formula  space group  system  theory  remark  result
bare Cu(111)  -  reaction Hf(NMe2)4 → Hf(NMe2)3* + NMe2* (Hf(NMe2)4 = tetrakis(dimethylamido)hafnium) at a full inhibitor layer of 1,3-dimethylimidazol-2-ylidene (bound by IMe → C5H7N2* + ½ H2; 3.4 per nm²), less one molecule per cell,, 1.48 nm² cell, gas at 10 Pa  transition-state theory on optB88-vdW//r2SCAN+rVV10  not checked against measurements; the inhibitors move aside, over an unknown barrier; the product can fall back, so it assumes a further step that takes 1 s; with estimated vibrations  log10 of the site-normalised net rate (s⁻¹) at 150 °C, parallel reactions not considered -35.2; log10 of the site-normalised net rate (s⁻¹) at 250 °C, parallel reactions not considered -32.0; log10 of the site-normalised net rate (s⁻¹) at 350 °C, parallel reactions not considered -29.8
SiN(CH₃)₂(ads) → N(CH₃)₂(ads) + Si(ads) on the Mo(111) surface  -  -  rev-vdW-DF2  this method missed its lab check  activation barrier relative to the adsorbed reactant 0.36 eV
amorphous 3:1:1 indium-gallium-zinc oxide  -  In atom (with a share of the trapped electrons; neighbours O at 2.04, 2.06, 2.17 and 2.36 Å; nearest metal Ga at 2.66 Å; 1.77 Å from the defect) at an O vacancy (charge 0; the missing O was bonded to 3 In and 1 Ga; nearest metals Ga at 1.6 Å, In at 1.8 Å, In at 2.4 Å, In at 2.7 Å and In at 3.4 Å)  LAK ΔSCF on r2SCAN geometries  not checked against measurements; a learned potential made the glass  In 3d BE shift vs. mean In BE of the defect-free film -0.22 eV
HfO2  Pca21  C on O's site next to a vacancy of O, in the lowest form on its migration path  DFT-r2SCAN  a rival form or path lies close; not checked against measurements  V_rel (q = 0) 4.3 Å³
4H-silicon carbide  P6₃mc, #186  La_C defect, 4H, C(h) site, q = -1, La off-center, no phonon–carrier scattering, orientational average  HSE06 (partly with r2SCAN force constants) + T-matrix and Boltzmann transport  the same calculation in r2SCAN missed its lab check on dopants that give free carriers; the defect's scattering is probably a little low; rough, as it's largely extrapolated to long waves; from a small supercell, whose images affect the defect strongly  lattice part of the thermal conductivity at 300 K with 1 × 10²¹ defects per cm³ 36.6 W/m-K
N on O's site in amorphous InGaZnO4 of low density (5.53 g/cm³)  -  at an O site originally bonded to Zn at 1.82 Å, Ga at 1.90 Å, In at 2.21 Å, In at 2.49 Å  DFT-r2SCAN  a learned potential made the glass; not checked against measurements, and a related check on crystals missed; one site in one model  trap level Et − Ev (−/+) 0.02 eV
Ru (ruthenium)  P6₃/mmc, #194  interstitial N diffusion, at the highest-energy saddle point for 3D diffusion, N coordinated by 3 Ru  DFT-r2SCAN  rough, from a coarse k-mesh  relaxation volume 10.1 Å³
clean Si(001)-2×1, strained by +3.0% in its plane  -  reaction Al (adatom) + Si (top layer) → Al (top layer) + Si (adatom) (incorporation of an adatom), 2.51 nm² cell  HSE06-D3(BJ)//r2SCAN+rVV10  not checked against measurements; a bare dimer is flat rather than buckled in some state; includes a rearrangement of the surface; on this stretched face a flat dimer may be lower  E_inc (negative = favorable) -0.34 eV
Si(100)-(2×1) fully covered by NH₂–Si–Si–H dimers, all oriented the same way within the row  -  etch step (*Si)2(*SiH)Si(NH2) + HF(g) + H2O(g) → (*Si)2(*SiH)SiF + H2O(g) + NH3(g) (HF replacing NH2, with H2O as the proton's relay), A_cell = 1.18 nm²  HSE06-D3(BJ)//r2SCAN+rVV10 with a ωB97M-V cluster correction  not checked against measurements  E(slab with both reactants co-adsorbed) − E(slab) − ΣE(isolated molecules) -1.28 eV; energy of the separated products relative to the separated reactants -0.81 eV; energy of the adsorbed products relative to the separated reactants -1.52 eV; total desorption energy of the two gaseous products 0.71 eV
the gas-phase dissociative ionization e⁻ + AuMe3 → AuMe2 + CH3⁺ + 2 e⁻  -  -  ωB97M-V//ωB97X-D3(BJ)  not checked against measurements  0 K thermochemical threshold energy 11.48 eV
gas-phase reaction ZrF → Zr + F  -  -  r2SCAN-D4//PBE0-D3(BJ)  not checked against measurements; a ground state's spin is unsure; spin-orbit coupling is treated only roughly  ΔH_diss(298 K) of the bond 627.5 kJ/mol
α-quartz silica  -  V_Si-Hᵢ pair, charge -2, spin 1/2, about C1 symmetry, nucleus: O with 2 Si at 1.58 to 1.87 Å, 2.3 Å from the atom with the most spin  DFT-HSE06  -  l = 1 component of the spin population in the atom's PAW sphere 0.059 electrons